{"compound": "B2PAs", "space_group": "I-42d", "system": "(110) face, 8.2 Å slab", "method": "PBEsol+D3(BJ)", "remark": "doubtful: it includes the strain energy of another functional's geometry", "specific surface energy [J/m^2]": 2.40}
{"compound": "Co20Al3B6", "space_group": "Fm-3m", "system": "Se(B), 1-in-6 replacement", "method": "HSE06", "remark": "doubtful", "net spin magnetization integrated over the cell [μ_B]": 28.83}